Computed values

Crystal  Space group  Case  Theory  Remark  Substitution energy E_sub [eV]
RbMnO4  Pnma  Re substituting for Mn, 1 in 4  DFT-PBEsol  -  -1.88
tetragonal SrTiO3  I4/mcm  Pd substituting for Ti, 1 in 8  DFT-r2SCAN  -  9.07
cubic double perovskite Sr2AlTaO6  -  arsenic substitutional on aluminum, substituted fraction x = 1/4  DFT-PBEsol  -  6.81
Ru2NiCu  P4/mmm  Fe substituting for Cu, 1 in 9  SevenNet-0 (machine-learned potential)  -  0.22
LaPtAs  P6_3/mmc  aluminum substitutional on arsenic, substituted fraction x = 1/12  DFT-HSE06  -  1.43
Y3AsTe2  P-3m1  lanthanum substitutional on yttrium (next to 3 As and 3 Te), substituted fraction x = 1/12  DFT-PBEsol  -  -0.13
MgRuAs  P4/nmm  cobalt substitutional on ruthenium, substituted fraction x = 1/8  TM  doubtful: it includes the strain energy of another functional's geometry  0.21
Cd7SSe2Te4  Cm  mercury substitutional on cadmium (site 4 of 7), substituted fraction x = 1/14  r2SCAN+rVV10  -  1.01
RbK2I3  Immm  Cs substituting for K, 1 in 10  PBEsol+D3  doubtful: it includes the strain energy of another functional's geometry  -0.22
LaAuSb  P6_3/mmc  bismuth substitutional on antimony, substituted fraction x = 1/12  vdW-DF2  doubtful: it includes the strain energy of another functional's geometry  0.35
α-TiAu  -  rhodium substitutional on gold, substituted fraction x = 1/16  DFT-HSE06  -  -0.34
Y3O4Cl  Cmcm  sulfur substitutional on oxygen (site 1 of 3), substituted fraction x = 1/16  MACE-MPA-0 (machine-learned potential)  -  3.08
Sn6GeSi5  Pm  Al substituting for Sn (site 3 of 6), 1 in 12  SCAN  doubtful: it includes the strain energy of another functional's geometry  0.14
AlB2-type ScB2  -  carbon substitutional on boron, substituted fraction x = 1/16  DFT-r2SCAN  -  0.50
D022 Pd3In  -  gallium substitutional on indium, substituted fraction x = 1/8  PET-OMat-S (machine-learned potential)  -  0.04
Ag2AsS3  Cm  selenium substitutional on sulfur (next to 2 Ag and 2 As), substituted fraction x = 1/15  vdW-DF-cx  doubtful: it includes the strain energy of another functional's geometry  0.38